{"compound": "Ga₁₃Rb₃As₁₀", "space_group": "Pm3̄, No. 200", "method": "r²SCAN+rVV10", "formation energy per atom [eV atom⁻¹]": -0.38}
{"compound": "Al₆Au₅O₁₂", "space_group": "P6̄2m, No. 189", "method": "r2SCAN", "formation energy per atom [eV atom⁻¹]": -2.17}
{"compound": "Al₂ZnSiN₄", "space_group": "Cmc2₁, No. 36", "method": "r2SCAN", "formation energy per atom [eV atom⁻¹]": -1.27}
{"compound": "ZnNi₁₅La₄₇C", "space_group": "P1, No. 1", "system": "NM calculation", "method": "r2SCAN", "formation energy per atom [eV atom⁻¹]": -0.15}
{"compound": "AlFeAc₂O₆", "space_group": "Fm3̄m, No. 225", "method": "HSE06", "formation energy per atom [eV atom⁻¹]": -3.05}
{"compound": "Ni₄HfAs₂", "space_group": "P4₂/mnm, No. 136", "method": "r2SCAN", "formation energy per atom [eV atom⁻¹]": -0.51}
{"compound": "AlZn₂Cd₂LiS₆", "space_group": "P2₁, No. 4", "method": "r²SCAN+rVV10", "formation energy per atom [eV atom⁻¹]": -1.08}
{"compound": "Hg₆MoP₁₃Te", "space_group": "P3̄, No. 147", "method": "r²SCAN+rVV10", "formation energy per atom [eV atom⁻¹]": 0.14}